Relaxed structures from a DFT study of an O vacancy holding one H in amorphous In-Ti oxide (In:Ti = 5:1)

They can include metastable forms and reference structures, such as a clean host or a free molecule. Learned potentials proposed many of the starting structures, and made any amorphous part.

A periodic cell (HIn50O94Ti10, charge +1), relaxed in HSE06:
155
Lattice="12.6806 0 0 0 12.6806 0 0 0 12.6806" pbc="T T T"
O 9.684 2.292 0.056
O 9.045 9.409 0.142
O 3.279 0.234 0.35
In 0.105 3.182 0.3
In 4.898 11.239 0.373
In 5.295 1.591 0.525
O 2.192 3.096 0.606
In 11.022 8.582 0.63
Ti 3.73 8.056 0.797
Ti 12.139 12.146 0.846
O 8.377 12.463 0.753
O 7.228 2.349 1.202
In 7.534 4.422 1.232
O 12.679 1.316 1.268
O 5.405 5.031 1.309
O 2.986 6.423 1.341
O 0.102 7.017 1.268
Ti 8.825 1.423 1.367
In 10.997 5.774 1.385
O 4.654 9.491 1.546
O 1.05 11.77 1.646
O 7.296 7.438 1.664
O 5.641 12.584 1.74
O 11.602 10.256 1.771
In 2.134 1.109 1.901
O 10.675 0.052 1.988
O 12.005 4.018 2.011
In 3.544 4.333 2.097
O 9.368 4.745 2.087
O 4.162 2.257 2.188
O 2.361 8.732 2.428
O 10.393 7.507 2.515
In 0.807 10.143 2.926
O 8.08 10.358 2.867
In 6.033 6.43 2.954
In 1.42 6.938 3.019
In 8.533 8.295 3.049
O 9.375 1.938 3.128
O 1.784 4.844 3.122
In 10.16 10.986 3.12
In 11.515 1.625 3.214
O 7.089 4.676 3.389
In 5.023 0.684 3.54
O 0.906 2.334 3.534
Ti 0.161 4.145 3.671
In 3.968 9.355 3.684
O 4.44 7.26 3.826
O 2.936 0.678 3.953
O 5.12 11.051 3.955
Ti 6.907 11.161 4.044
O 12.235 11.558 4.024
O 7.135 0.245 4.117
In 9.206 4.319 4.127
O 12.411 5.894 4.212
O 0.293 8.535 4.205
O 4.059 4.109 4.274
O 9.889 9.208 4.441
O 11.175 3.536 4.501
O 7.224 7.538 4.52
O 2.232 10.479 4.539
In 11.127 7.55 4.613
In 2.648 2.712 4.873
In 6.047 3.67 4.872
O 9.666 11.865 4.967
In 8.807 1.082 5.101
O 11.301 1.137 5.412
O 5.272 1.797 5.361
O 8.065 3.041 5.426
O 9.331 6.044 5.382
O 2.148 6.847 5.449
Ti 11.753 12.002 5.624
O 7.09 10.454 5.715
In 2.556 12.195 5.671
O 0.889 3.781 5.768
In 1.699 8.866 5.818
In 4.267 6.745 5.926
O 3.897 8.902 5.9
O 6.086 5.416 6.08
Ti 7.549 6.992 6.22
In 9.156 10.125 6.197
In 0.658 5.773 6.315
In 11.751 2.821 6.546
O 2.79 1.537 6.631
O 11.709 7.167 6.617
O 11.229 10.563 6.62
O 0.704 12.055 6.615
O 4.229 11.751 6.822
In 5.391 9.969 6.917
O 8.77 8.152 6.996
O 6.051 7.777 7.098
In 4.975 0.962 7.238
O 8.858 0.99 7.229
O 10.153 3.811 7.417
In 10.179 5.887 7.398
O 3.654 5.438 7.508
In 8.219 2.917 7.667
O 1.049 8.921 7.748
In 5.491 4.457 7.997
O 8.091 5.994 8.015
In 0.031 10.682 8.117
O 8.874 10.596 8.189
O 0.077 2.385 8.35
H 7.737 5.136 8.264
O 12.544 5.505 8.286
In 2.218 2.433 8.38
O 4.484 2.598 8.626
O 6.229 0.37 8.771
In 12.387 7.606 8.879
O 5.975 9.874 8.904
In 9.394 12.455 8.865
In 9.266 8.807 9.061
O 10.324 6.992 9.254
In 5.941 7.786 9.252
O 3.857 7.988 9.256
O 11.562 11.998 9.264
In 3.017 6.066 9.421
O 11.396 9.43 9.511
O 1.976 4.096 9.582
O 5.503 5.736 9.685
O 10.181 1.461 9.782
In 12.399 4.283 9.931
In 12.372 1.042 9.992
O 1.227 10.731 10.009
In 5.974 1.959 10.144
O 2.018 1.379 10.248
O 1.327 7.274 10.17
In 6.186 11.439 10.208
O 7.888 2.732 10.31
In 2.634 9.203 10.309
O 10.173 4.392 10.417
O 7.814 7.904 10.424
O 8.352 11.724 10.564
Ti 9.584 2.714 10.901
In 9.118 6.135 10.902
Ti 12.037 10.627 10.933
O 3.888 10.847 11.108
O 11.994 2.626 11.181
In 2.86 3.356 11.341
In 2.361 12.271 11.284
O 5.669 0.398 11.496
O 3.251 5.473 11.464
O 4.936 3.13 11.655
In 5.367 5.458 11.831
O 0.244 12.317 11.761
O 0.245 4.975 11.861
O 12.448 9.334 11.977
O 7.5 5.37 12.051
O 6.682 10.445 12.119
O 10.68 11.39 12.084
Ti 8.766 11.188 12.247
In 1.407 6.614 12.294
O 5.199 7.564 12.333
O 2.519 8.506 12.281
O 10.356 6.811 12.396
In 7.132 8.433 12.52
